Calculated properties

crystal, space group, case, method, volume [Å³ per atom]
orthorhombic ZrSi3O8, Fmm2, -, rigid-ion Morse (force field), 21.2
tetragonal TiWZn6, P4/mmm, "(001) biaxial strain, ε = +1%", PET-OMat-S (machine-learned potential), 14.9